First-principles data

formula & space group & theory & remark & RPBE electric double-layer capacitance [μF/cm²] & potential of zero charge (RPBE) [V] \\
\hline
Pd7Ag2 & P-31m, no. 162 & RPBE & on (0001) & 15.7 & 0.15 \\
PdAu3 & I4/mmm, no. 139 & RPBE & on (112) & 13.5 & 0.38 \\
CuSnPSe & R3m, no. 160 & RPBE & on (0001) & 11.1 & -0.42 \\
Mo3Te4 & R-3, no. 148 & RPBE & on (10−11) & 15.4 & 0.00 \\
BiPdS & P213, no. 198 & RPBE & on (100) & 15.7 & -0.37 \\
PdGeSb & P21/c, no. 14 & RPBE & on (100) & 15.4 & -0.15 \\
Mn2Co3Al & Cmmm & RPBE & on (010) & 20.1 & -0.29 \\
Pd3B & Pnma, no. 62 & RPBE & on (001) & 15.7 & 0.02 \\